DFT results

HSE06 predicts that Co on B's site in BN in F-43m (charge +1, spin 1/2, about Cs symmetry, nucleus: B with 4 N at 1.55 to 1.56 Å, 2.65 Å from the atom with the most spin, mean of 2 alike) (remark: in a test radical the isotropic part was over 25% off the all-electron value) has a principal ¹¹B hyperfine value (smallest in size) of 5.10 MHz, a principal ¹¹B hyperfine value (middle in size) of 5.40 MHz, a principal ¹¹B hyperfine value (largest in size) of 9.32 MHz and a core-polarization part of the isotropic ¹¹B hyperfine coupling of -0.60 MHz.